{"compound": "LaYNb2O8", "space_group": "C2", "system": "neutral interstitial La (La(i)), 24-atom supercell", "method": "PBE", "calculated maximum bandgap in the neighbourhood of the Fermi energy [eV]": 2.231, "calculated energy gap between occupied and unoccupied states [eV]": 0.000}
{"compound": "SiC (carborundum)", "space_group": "P63/mmc", "system": "(11-20) face, t_film = 8.6 Å", "method": "PBEsol", "remark": "doubtful", "near-Fermi-level density of states (DOS, window half-width ≈ 0.4 eV) [states/eV per atom]": 0.139}
{"compound": "Cs2MnHgF6", "space_group": "Fm-3m", "method": "PBEsol", "ρ [g/cc]": 5.207, "average nearest-neighbour interatomic distance [Å]": 2.227, "length of lattice vector a [Å]": 9.323, "avg. distance from Cs to its 12 NNs [Å]": 3.335}
{"compound": "ordered InP0.5As0.25Sb0.25", "space_group": "Pmm2", "method": "r²SCAN", "calculated VBM–CBM gap [eV]": 0.0}